Simulation summary

1. Pb5Sn2S7 (space group No. 2), (001) surface, 9.2 Å thin film: HSE12s E_vac − E_VBM 4.95 eV
2. AgHS (space group Ama2), (110) surface, 6.5 Å film: DFT (LDA) E_vac − E_VBM 5.61 eV